Computed values

According to r2SCAN meta-GGA, FeNi2Zn (Cmmm) has an interband part of Im ε(ω) at a photon energy of 3 eV of 14 and an interband part of Im ε(ω) at a photon energy of 5 eV of 6.8.
At the r2SCAN meta-GGA level, ZrInGa₂ (P4/mmm) shows an interband part of Im ε(ω) at a photon energy of 0.5 eV of 42, an interband part of Im ε(ω) at a photon energy of 0.75 eV of 37, an interband part of Im ε(ω) at a photon energy of 1 eV of 38, an interband part of Im ε(ω) at a photon energy of 1.25 eV of 30, an interband part of Im ε(ω) at a photon energy of 1.5 eV of 25 and an interband part of Im ε(ω) at a photon energy of 2 eV of 20.
According to r2SCAN+U, Ho<sub>2</sub>Fe<sub>2</sub>O<sub>7</sub> (Fd-3m, no. 227) has an interband part of Im ε(ω) at a photon energy of 3 eV of 4.4 and an interband part of Im ε(ω) at a photon energy of 5 eV of 2.7.
At the r2SCAN meta-GGA level, Hf<sub>4</sub>RhIr<sub>2</sub> (R-3m, no. 166) shows an interband part of Im ε(ω) at a photon energy of 3 eV of 10 and an interband part of Im ε(ω) at a photon energy of 5 eV of 14.
According to r2SCAN+rVV10, SrAgTe<sub>2</sub> (I4/mmm, no. 139) has an interband part of Im ε(ω) at a photon energy of 3 eV of 7.2 and an interband part of Im ε(ω) at a photon energy of 5 eV of 8.7.
According to r2SCAN meta-GGA, Sr<sub>3</sub>Zn<sub>8</sub>Ga<sub>3</sub> (C2/m, no. 12) has an interband part of Im ε(ω) at a photon energy of 3 eV of 11 and an interband part of Im ε(ω) at a photon energy of 5 eV of 4.4.
At the r2SCAN meta-GGA level, Zr<sub>6</sub>C<sub>2</sub>O<sub>3</sub>N (C2/m, no. 12) shows an interband part of Im ε(ω) at a photon energy of 3 eV of 4.4 and an interband part of Im ε(ω) at a photon energy of 5 eV of 2.9.
At the r2SCAN meta-GGA level, Ca<sub>3</sub>Ag<sub>2</sub>Ga<sub>9</sub> (Immm, no. 71) shows an interband part of Im ε(ω) at a photon energy of 0.5 eV of 59, an interband part of Im ε(ω) at a photon energy of 0.75 eV of 49, an interband part of Im ε(ω) at a photon energy of 1 eV of 33, an interband part of Im ε(ω) at a photon energy of 1.25 eV of 28, an interband part of Im ε(ω) at a photon energy of 1.5 eV of 32 and an interband part of Im ε(ω) at a photon energy of 2 eV of 34.
According to r2SCAN meta-GGA, RhIn<sub>4</sub> (P4/mmm, no. 123) has an interband part of Im ε(ω) at a photon energy of 0.5 eV of 40, an interband part of Im ε(ω) at a photon energy of 0.75 eV of 50, an interband part of Im ε(ω) at a photon energy of 1 eV of 34, an interband part of Im ε(ω) at a photon energy of 1.25 eV of 21, an interband part of Im ε(ω) at a photon energy of 1.5 eV of 19 and an interband part of Im ε(ω) at a photon energy of 2 eV of 14.
At the r2SCAN meta-GGA level, Ni<sub>5</sub>Ir<sub>3</sub> (P4/mmm, no. 123) shows an interband part of Im ε(ω) at a photon energy of 0.5 eV of 137, an interband part of Im ε(ω) at a photon energy of 0.75 eV of 84, an interband part of Im ε(ω) at a photon energy of 1 eV of 63, an interband part of Im ε(ω) at a photon energy of 1.25 eV of 59, an interband part of Im ε(ω) at a photon energy of 1.5 eV of 43 and an interband part of Im ε(ω) at a photon energy of 2 eV of 28.
According to r2SCAN meta-GGA, Y<sub>2</sub>Ni<sub>3</sub>ZnSn<sub>4</sub> (P-4m2, no. 115) has an interband part of Im ε(ω) at a photon energy of 0.5 eV of 46, an interband part of Im ε(ω) at a photon energy of 0.75 eV of 29, an interband part of Im ε(ω) at a photon energy of 1 eV of 18, an interband part of Im ε(ω) at a photon energy of 1.25 eV of 14, an interband part of Im ε(ω) at a photon energy of 1.5 eV of 13 and an interband part of Im ε(ω) at a photon energy of 2 eV of 16.
According to r2SCAN meta-GGA, MgAgAu4Zn2 (R-3m) has an interband part of Im ε(ω) at a photon energy of 3 eV of 4.6 and an interband part of Im ε(ω) at a photon energy of 5 eV of 4.3.
At the r2SCAN meta-GGA level, TiNbCu (P4/nmm) shows an interband part of Im ε(ω) at a photon energy of 3 eV of 16 and an interband part of Im ε(ω) at a photon energy of 5 eV of 12.
According to r2SCAN meta-GGA, ScPdAgZn (F-43m, no. 216) has an interband part of Im ε(ω) at a photon energy of 3 eV of 11 and an interband part of Im ε(ω) at a photon energy of 5 eV of 7.1.
At the r2SCAN meta-GGA level, Y<sub>3</sub>ScNi<sub>8</sub> (R3m, no. 160) shows an interband part of Im ε(ω) at a photon energy of 0.5 eV of 71, an interband part of Im ε(ω) at a photon energy of 0.75 eV of 84, an interband part of Im ε(ω) at a photon energy of 1 eV of 51, an interband part of Im ε(ω) at a photon energy of 1.25 eV of 35, an interband part of Im ε(ω) at a photon energy of 1.5 eV of 34 and an interband part of Im ε(ω) at a photon energy of 2 eV of 24.
According to r2SCAN meta-GGA, Mg3BiN (C2/m) has an interband part of Im ε(ω) at a photon energy of 0.5 eV of 7.9, an interband part of Im ε(ω) at a photon energy of 0.75 eV of 16, an interband part of Im ε(ω) at a photon energy of 1 eV of 19, an interband part of Im ε(ω) at a photon energy of 1.25 eV of 15, an interband part of Im ε(ω) at a photon energy of 1.5 eV of 13 and an interband part of Im ε(ω) at a photon energy of 2 eV of 10.